r2SCAN+rVV10 predicts that the V_Sc^{0} defect (site 3 of 3) in Sc2GeO5 in C2/c (supercell of 48 atoms) has a cell spin magnetic moment of 3 μ_B and a maximum atom-resolved spin moment of 0.766 μ_B.

PBEsol+SOC gives the Pd_Mg defect (site 1 of 2) in β-MgMoO4 (site fraction 1/4) a cell spin magnetic moment of 1.989 μ_B, a maximum atom-resolved spin moment of 1.237 μ_B and a maximum absolute local orbital moment of 0.190 μ_B.

DFT-PBEsol predicts that the V_In^{0} defect in ordered In0.25Al0.75P in Cm (supercell of 48 atoms) (remark: doubtful: the moment doesn't fit the electron count, so bands are partly filled on this k-mesh) has a cell spin magnetic moment of 1.249 μ_B and a maximum atom-resolved spin moment of 0.231 μ_B.

DFT-PBEsol predicts that the Cr_B defect in c-BN (site fraction 1/27) has a cell spin magnetic moment of 3 μ_B and a maximum atom-resolved spin moment of 2.067 μ_B.

DFT-r2SCAN gives V substituting for Ti (site 6 of 6) in Ti2CN in P3m1 (1 in 24) (remark: doubtful) a cell spin magnetic moment of 1.821 μ_B.

rev-vdW-DF2 predicts that the Be_N defect in CN in Pnnm (site fraction 1/16) (remark: doubtful: the moment doesn't fit the electron count, so bands are partly filled on this k-mesh) has a cell spin magnetic moment of 0.873 μ_B and a maximum atom-resolved spin moment of 0.184 μ_B.

SCAN+rVV10 predicts that the Sb_Mg defect in MgVO3 in Cmcm (25% Sb-doped) has a cell spin magnetic moment of 5 μ_B and a maximum atom-resolved spin moment of 1.732 μ_B.

DFT-r2SCAN gives the Se_In defect in 2H-InAs (site fraction 1/18) (remark: doubtful: the moment doesn't fit the electron count, so bands are partly filled on this k-mesh) a cell spin magnetic moment of 0.750 μ_B and a maximum atom-resolved spin moment of 0.206 μ_B.

DFT-r2SCAN gives the Na_Mg^{0} defect in NaMgIrH6 in F-43m (supercell of 36 atoms) a cell spin magnetic moment of 1 μ_B and a maximum atom-resolved spin moment of 0.132 μ_B.

DFT-r2SCAN predicts that a neutral Cu-on-Co antisite in Ag3CuCo2Sn2 in R-3m (32-atom cell) (remark: doubtful) has a cell spin magnetic moment of 10.97 μ_B and a maximum atom-resolved spin moment of 1.665 μ_B.

PBEsol+U predicts that the Zn_Bi defect in trirutile MgBi2O6 (site fraction 1/8) (remark: doubtful: the moment doesn't fit the electron count, so bands are partly filled on this k-mesh) has a cell spin magnetic moment of 2.782 μ_B and a maximum atom-resolved spin moment of 0.412 μ_B.

DFT-PBEsol predicts that the Fe_Zn defect in InGaZnO4 in R3m (site fraction 1/4) (remark: doubtful: the moment doesn't fit the electron count, so bands are partly filled on this k-mesh) has a cell spin magnetic moment of 4.469 μ_B and a maximum atom-resolved spin moment of 3.549 μ_B.

DFT (LDA) gives the V_Ga^{0} defect (site 1 of 3) in Ga3BN3P in P3m1 (supercell of 32 atoms) (remark: doubtful: the moment doesn't fit the electron count, so bands are partly filled on this k-mesh) a cell spin magnetic moment of 2 μ_B and a maximum atom-resolved spin moment of 0.441 μ_B.

BEEF-vdW gives the Sb_Si defect in Cs2SiF6 in Fm-3m (site fraction 1/4) a cell spin magnetic moment of 0.999 μ_B and a maximum atom-resolved spin moment of 0.292 μ_B.

DFT-r2SCAN predicts that the Ga_Mn defect (next to 4 Co and 4 Mn) in Mn2CoAl in F-43m (site fraction 1/16) has a cell spin magnetic moment of 60 μ_B and a maximum atom-resolved spin moment of 3.636 μ_B.

DFT-r2SCAN gives a neutral Al-on-Te antisite (site 2 of 2) in SrAl2Te4 in Cccm (28-atom cell) a cell spin magnetic moment of 1 μ_B and a maximum atom-resolved spin moment of 0.233 μ_B.